With HSE06 hybrid DFT, we obtain for an As vacancy near the heterointerface of Al0.25Ga0.75As grown pseudomorphically on GaAs(001) (7.8 angstroms inside the Al0.25Ga0.75As from interface 2, at a site with 1 Al and 3 Ga bonds) (remark: one site in one model; a metastable level; not converged with the cell's size; this method missed its lab check) a thermodynamic charge-state transition energy (-2/-3) from the valence band top of Al0.25Ga0.75As of 1.22 eV and a depth of the (-2/-3) level below the Al0.25Ga0.75As conduction band minimum of 0.35 eV.